Calculations on GeSi5 (Imm2) with PBEsol yield a unit-cell edge length a of 3.868 angstrom, a unit-cell edge length b of 11.60 angstrom, a lattice constant c of 5.469 angstrom, a theoretical density of 2.883 g/cc and an average nearest-neighbor distance of 2.358 angstrom.
With PBE+U, we obtain for MnO (P42/mmc) (remark: not the ground state) a net magnetization of 2.1 μB/atom.
With PET-OMat-S (machine-learned potential), we obtain for FeB-type ZrSi (+3.38% shear, axes [010] and [100]) an E_strain of 8.437 meV/atom and a τ_shear of 4.525 GPa.
With PBE+D3(BJ), we obtain for ZnCdSeTe (Pmm2) (-2% [010] uniaxial strain) a conduction-band effective mass of 0.07 m₀.
Calculations on Ba3HfZr2O9 (Cmmm) with r2SCAN yield a volume per atom of 15 Å3/atom.
Calculations on CaBaTi2O6 (P4mm) with PBEsol (remark: doubtful) yield a conduction-band effective mass of 0.59 m₀.
Calculations on PbZnSSe (Pmm2) with GLLB-SC yield a conduction-band effective mass of 0.34 m₀.
With RPBE, we obtain for an atomically thin sheet of TiSTe (isotropic in-plane strain of +1%) an E_strain of 0.483 meV/atom and an avg. in-plane σ_2D (tension > 0) of 0.655 N/m.